Simulation summary

1. N at the Σ5 (210)[001] symmetric tilt grain boundary in bcc W, 1.11 solute atoms per nm²: DFT-PBEsol (remark: the same calculation in r2SCAN missed its lab check) ΔE_seg of the lowest-energy segregation site vs. the most stable bulk W site (negative = favourable) -2.84 eV
2. amorphous Ga-Zn-O with Ga:Zn = 2:1, Ga atom (bonded to 4 O; 2.99 Å from the defect) at an O vacancy (charge +2; the missing O was bonded to 2 Ga and 1 Zn; nearest metals Zn at 1.9 Å, Ga at 1.9 Å, Ga at 3.0 Å, Zn at 3.3 Å and Ga at 3.5 Å): HSE06 on r2SCAN geometries (remark: such values missed their lab check; a learned potential made the glass) nuclear quadrupole coupling constant C_Q of ⁷¹Ga 17.0 MHz
3. perovskite SrTiO3 with 2 substitutional Na_Sr and 1 V_O in 8 formula units, lowest-energy configuration found, zero stress, space group P1, pseudocubic axes with a ≤ b ≤ c: DFT-PBEsol (remark: the same calculation in PBEsol on the r2SCAN+rVV10 structure missed its lab check; its symmetry isn't settled) optical dielectric constant ε_opt (E ∥ a) 6.07, relative permittivity at optical frequencies for E ∥ b 5.95, high-frequency dielectric constant along c 5.68
4. fluorinated wurtzite ZnO(10-10) (F coverage 11.9 nm⁻²), O atom (bonded to H and C; donating an H bond to F) of intact adsorbed HCOOH, at a coverage of 0.75/nm²: HSE06 ΔSCF on r2SCAN+rVV10 geometries (remark: not checked against measurements; the surface is metastable, as it has a lower form; at best metastable, as a reacted form is lower) binding-energy shift ΔEb of the O 1s photoemission peak, taking O attached to both H and C in gas-phase HCOOH as zero -0.19 eV